Task: estimate the r2SCAN result for a (100) slab of β-Pd3Mg [Pm-3m].
Answer: surface energy 1.57 J/m²

Q: What does r2SCAN+rVV10 give for a film of NaBr (100) on BaGeO3 (001)?
A: The work of separation is 0.374 J/m², the shortest distance across is 2.28 Å and the interface dipole is 0.832 eV.

Task: estimate the HSE06 + SOC result for the InP/Cd0.9375Mg0.0625S0.875Te0.125 heterojunction, coherently strained to (110)-oriented InP (remark: this method failed a lab check: barrier for electrons).
Answer: electron barrier from the first layer into the second -0.128 eV

Q: What does HSE06 + SOC give for the GaAs1−xSbx (x = 0.3125)/AlAs heterojunction, coherently strained to (001)-oriented In0.375Al0.625As?
A: The electron barrier from the first layer into the second is 0.184 eV, the hole barrier from the first layer into the second is 0.796 eV, the calculated first layer's gap is 0.758 eV and the calculated second layer's gap is 1.74 eV.